Computed values

At the BEEF-vdW on rev-vdW-DF2 geometries level, an ordered monolayer of the phosphonic acid C10H6F17O3P (R-PO(OH)2 → RPO3H* + H*, R = 1H,1H,2H,2H-perfluorodecyl, H* on a surface anion) on bare monoclinic HfO2(001) (remark: not checked against measurements; a small difference, which magnifies errors; at one density or more, protons moved, so the layer isn't quite the equation's product; at one density or more, includes a rearrangement of the surface; at one density or more, the reference surface relaxed to a lower form) shows a reaction energy per added molecule (on going from 1.90 to 2.53 per nm², negative if favourable) of -2.6 eV. At the r²SCAN+rVV10 level, an inhibitor layer of acetic acid (bound by AcOH + OH* → C2H3O2* + H2O) on a-Al2O3 (7.2 OH/nm²) (1.11 nm² surface unit cell) (remark: this method missed its lab check on layers' densities and losses; one patch of a glass that a learned potential made; the full layer is unfavourable at 200 °C and 100 Pa; the slab has a lower form) shows a reaction energy per added molecule (from 4.5 to 5.4 per nm²) of 0.15 eV and a reaction energy per added molecule (from 5.4 to 6.3 per nm²) of 0.32 eV. At the optB88-vdW//r²SCAN+rVV10 level, an inhibitor layer of (tert-butyl)(dimethylamino)dimethylsilane (bound by SiMe2(tBu)(NMe2) + H* → SiC6H15* + C2H7N) on a-SiO2 (4.1 OH/nm²) (1.45 nm² surface unit cell) (remark: r2SCAN+rVV10 missed its lab check on layers' densities and losses; one patch of a glass that a learned potential made; the slab has a lower form) shows a reaction energy per added molecule (from 0 to 0.7 per nm²) of -1.30 eV, a reaction energy per added molecule (from 0.7 to 1.4 per nm²) of -1.16 eV, a reaction energy per added molecule (from 1.4 to 2.1 per nm²) of -0.95 eV and a reaction energy per added molecule (from 2.1 to 2.8 per nm²) of -0.22 eV. At the RPBE//r²SCAN+rVV10 level, an inhibitor layer of pyridine (bound by pyridine → C5H4N* + ½ H2) on clean Cu(111) (1.48 nm² surface unit cell) (remark: r2SCAN+rVV10 missed its lab check on layers' densities and losses) shows a reaction energy per added molecule (from 0 to 0.7 per nm²) of 0.77 eV, a reaction energy per added molecule (from 0.7 to 1.3 per nm²) of 0.94 eV, a reaction energy per added molecule (from 1.3 to 2 per nm²) of 0.98 eV, a reaction energy per added molecule (from 2 to 2.7 per nm²) of 1.25 eV, a reaction energy per added molecule (from 2.7 to 3.4 per nm²) of 1.20 eV and a reaction energy per added molecule (from 3.4 to 4 per nm²) of 1.30 eV. At the optB88-vdW//r²SCAN+rVV10 level, an inhibitor layer of butylphosphonic acid (bound by BuPO3H2 → PC4H10O3* + ½ H2) on clean Ru(0001) (1.57 nm² surface unit cell) (remark: r2SCAN+rVV10 missed its lab check on layers' densities and losses) shows a reaction energy per added molecule (from 0 to 0.6 per nm²) of -2.03 eV, a reaction energy per added molecule (from 0.6 to 1.3 per nm²) of -2.69 eV, a reaction energy per added molecule (from 1.3 to 1.9 per nm²) of -2.57 eV, a reaction energy per added molecule (from 1.9 to 2.5 per nm²) of -2.20 eV, a reaction energy per added molecule (from 2.5 to 3.2 per nm²) of -2.50 eV and a reaction energy per added molecule (from 3.2 to 3.8 per nm²) of -2.51 eV. According to BEEF-vdW on rev-vdW-DF2 geometries, an ordered monolayer of the phosphonic acid C10H6F17O3P (R-PO(OH)2 → RPO3* + H2, R = 1H,1H,2H,2H-perfluorodecyl) on clean W(110) (remark: not checked against measurements; a small difference, which magnifies errors) has a reaction energy per added molecule (on going from 2.36 to 2.83 per nm², negative if favourable) of -4.0 eV and a reaction energy per added molecule (on going from 2.83 to 3.54 per nm², negative if favourable) of -3.8 eV.